DFT results

Calculations on the band of the C-H stretch of CH bonded to two C and Ru (5 modes per cell) at the reacting site before the step O-Ru(C5H5)* + H2O → O-Ru(OH)* + CpH (earlier: RuCp2 binds at O-H and loses Cp as CpH) on hydroxylated α-cristobalite SiO2(101) (single silanols, 4.9 OH/nm²) (cell area 1.6 nm²) with rev-vdW-DF2 (remark: not checked against measurements) yield an infrared intensity (per cell, field normal to the surface) of 3.0 km/mol.